{"formula": "bilayer of α-In2Se3-type In2Te3 (fourfold side down) sliding from AbBcA BaAcB to AbBcA CbBaC stacking", "case": "site order: bottom to top, uppercase = anion", "xc": "optB86b-vdW", "remark": "not checked against measurements; rough, as the gap is nearly or fully closed; a layer's own planes slip at some shifts, so it may keep its form only by symmetry", "change in the vacuum-to-vacuum electric potential difference, top minus bottom [mV]": -29.9, "2D switchable OOP polarization (half the absolute change in dipole moment per area) [pC/m]": 0.132}
{"formula": "a parallel bilayer of MoSi2N4 sliding from AbBcBbA BcCaCcB to AbBcBbA CaAbAaC stacking", "case": "under a vertical pressure of 1 GPa, sites lettered from the bottom, anions in capitals", "xc": "HSE06-D3(BJ) on r²SCAN+rVV10 geometries", "remark": "not checked against measurements", "change in the vacuum-to-vacuum electric potential difference, top minus bottom [mV]": -309.7, "2D switchable OOP polarization (half the absolute change in dipole moment per area) [pC/m]": 1.371}
{"formula": "a bilayer of α-In2Se3-type Ga2Te3 (fourfold side down) sliding from AbBcA BaAcB to AbBcA CbBaC stacking", "case": "sites lettered from the bottom, anions in capitals", "xc": "optB86b-vdW", "remark": "not checked against measurements; rough, as the gap is nearly or fully closed; a layer's own planes slip at some shifts, so it may keep its form only by symmetry", "change in the vacuum-to-vacuum electric potential difference, top minus bottom [mV]": -9.6, "2D switchable OOP polarization (half the absolute change in dipole moment per area) [pC/m]": 0.042}
{"formula": "bilayer of GaSe-type GaInS2 (S-In-Ga-S from the bottom) on ZrS2 sliding from AbC AccA to AbC BaaB stacking", "case": "registry given bottom first, anions in caps, strained to a shared lattice constant a", "xc": "HSE06-D3(BJ) on r²SCAN+rVV10 geometries", "remark": "not checked against measurements", "change in the vacuum-to-vacuum electric potential difference, top minus bottom [mV]": -13.5, "2D switchable OOP polarization (half the absolute change in dipole moment per area) [pC/m]": 0.060}
{"formula": "Al₂Se₃ bilayer of the α-In₂Se₃ type, fourfold faces on the outside, going from AbBcA BaCcB to AbBcA CbAaC stacking by sliding", "case": "site order: bottom to top, uppercase = anion", "xc": "HSE06-D3(BJ) on r²SCAN+rVV10 geometries", "remark": "not checked against measurements", "change in the vacuum-to-vacuum electric potential difference, top minus bottom [mV]": -26.0, "2D switchable OOP polarization (half the absolute change in dipole moment per area) [pC/m]": 0.115}
{"formula": "SnSSe (S-Sn-Se from the bottom) on ZrSe₂ bilayer as its top layer slides from the AbC AcB into the AbC BaC stacking", "case": "registry given bottom first, anions in caps, strained to a shared lattice constant a", "xc": "optB86b-vdW", "remark": "not checked against measurements; rough, as the gap is nearly or fully closed", "change in the vacuum-to-vacuum electric potential difference, top minus bottom [mV]": -152.1, "2D switchable OOP polarization (half the absolute change in dipole moment per area) [pC/m]": 0.674}
{"formula": "a parallel bilayer of CdI2-type ZnBr2 on GaSe sliding from AbbA BcA to AbbA CaB stacking", "case": "sites lettered from the bottom, anions in capitals, strained to a common lattice", "xc": "HSE06-D3(BJ) on r²SCAN+rVV10 geometries", "remark": "not checked against measurements", "change in the vacuum-to-vacuum electric potential difference, top minus bottom [mV]": 15.3, "2D switchable OOP polarization (half the absolute change in dipole moment per area) [pC/m]": 0.068}
{"formula": "a bilayer of SnSSe (Se-Sn-S from the bottom) on SnSSe (S-Sn-Se from the bottom) sliding from AbC AcB to AbC BaC stacking", "case": "sites lettered from the bottom, anions in capitals", "xc": "HSE06-D3(BJ) on r²SCAN+rVV10 geometries", "remark": "not checked against measurements", "change in the vacuum-to-vacuum electric potential difference, top minus bottom [mV]": -7.3, "2D switchable OOP polarization (half the absolute change in dipole moment per area) [pC/m]": 0.032}
{"formula": "a bilayer of GaSe-type Ga2SSe (Se-Ga-Ga-S from the bottom) on SnS2 sliding from AbC AbbA to AbC BccB stacking", "case": "sites lettered from the bottom, anions in capitals, strained to a common lattice", "xc": "HSE06-D3(BJ) on r²SCAN+rVV10 geometries", "remark": "not checked against measurements", "change in the vacuum-to-vacuum electric potential difference, top minus bottom [mV]": 12.3, "2D switchable OOP polarization (half the absolute change in dipole moment per area) [pC/m]": 0.054}
{"formula": "antiparallel bilayer of GaSe-type AlSe on PtSe2 sliding from AbC AccA to AbC BaaB stacking", "case": "registry given bottom first, anions in caps, strained to a shared lattice constant a", "xc": "HSE06-D3(BJ) on r²SCAN+rVV10 geometries", "remark": "not checked against measurements", "change in the vacuum-to-vacuum electric potential difference, top minus bottom [mV]": -68.6, "2D switchable OOP polarization (half the absolute change in dipole moment per area) [pC/m]": 0.304}